First-principles data

Compound	Space group	Case	Theory	Remark	Result
D022 Al3Nb	I4/mmm	(101) top surface, current along [010], single crystal with fully diffuse surfaces, D022 structure	r2SCAN + a Boltzmann size-effect model	not checked against measurements; its bulk resistivity comes from a calculation that missed its lab check	295 K resistivity of a square nanowire, 5 nm × 5 nm cross-section 175 uOhm cm; 295 K resistivity of a square nanowire, 10 nm × 10 nm cross-section 103 uOhm cm; 295 K resistivity of a square nanowire, 20 nm × 20 nm cross-section 65.7 uOhm cm
loss of one Cl atom from adsorbed SiCl3OCH(CH3)2 to the surface, forming SiCl2OCH(CH3)2* and Cl*, on Si-terminated TiSi2 (C54) (111)	-	-	optB88-vdW//rev-vdW-DF2	not checked against measurements	reaction energy with each species adsorbed separately -0.66 eV
RuF4* → RuF3* + F* step on ruthenium/silicon-terminated CsCl-type RuSi(110)	-	-	RPBE//rev-vdW-DF2	the barrier may be too low, as DFT didn't follow the whole path; the barrier may be far too high, as the path may not begin at the reactant's lowest pose	energy barrier for the surface reaction from the adsorbed initial state 0.66 eV
diamond-cubic Ge	Fd-3m	In on Ge's site, in its lowest form at each charge	r2SCAN meta-GGA	-	triply degenerate eigenvalue of the elastic dipole tensor (q = -1, EF = Ev, > 0 for dilatation of the crystal) 5.1 eV
cubic tungsten (W)	#229	Zn substituting for W at the unstable stacking fault for 1/2[11-1] slip on (112)	r2SCAN meta-GGA	not checked against measurements; the reference site may not be converged	ΔE_seg (site adjacent to the fault plane, nearest position, negative = segregation favored) -0.924 eV
gaseous GaH(NMe2)	-	name: (dimethylamido)hydridogallium	ωB97M-V without VV10//ωB97X-D3(BJ)	-	magnitude of the dipole moment 0.70 D
gas-phase reaction Ag(hfac)(N2) → Ag(hfac) + N2	-	hfac: hexafluoroacetylacetonato	a collision-limit estimate on PBE0-D3(BJ)	not checked against measurements; at the collision or kT/h limit	log10 of the upper limit to the high-pressure-limit rate constant (s⁻¹) at 400 °C 13.1
excess Ga atom in non-crystalline Al2O3	-	q = +1, mean over supercells	DD-PBE0 on r2SCAN geometries	not checked against measurements; a learned potential made the glass; a lower path may be missing	ΔE‡ for 10 Å migration from the lowest-energy site 3.72 eV